Computed values

## h-boron nitride, O substituting for N neighboring Mg substituting for B, at the measured lattice, charge +1, spin 1/2, about Cs symmetry, nucleus: B with 3 N at 1.44 to 1.45 Å, 3.76 Å from the atom with the most spin, mean of 2 alike
r2SCAN on HSE06 geometries results
remark: in a test radical the isotropic part was over 25% off the all-electron value
¹¹B Fermi contact term A_iso: 3.76 MHz
¹¹B anisotropic hyperfine constant b (A∥ = a + 2b): 0.90 MHz